{"formula": "N on O's site with added H near the interface of amorphous SiO2 on amorphous InGaZnO4 (model 2)", "case": "z = 6.4 Å into amorphous InGaZnO4, with z = 0 at interface 1", "xc": "HISS", "remark": "one site in one model; its depth differs with its charge; not checked against measurements", "binding energy of H relative to a free H atom (positive if bound), charge state 0 before and after binding [eV]": 4.48, "E_bind of H (isolated-atom reference, positive = stable against loss of the atom), E_F at the amorphous InGaZnO4 CBM [eV]": 2.74}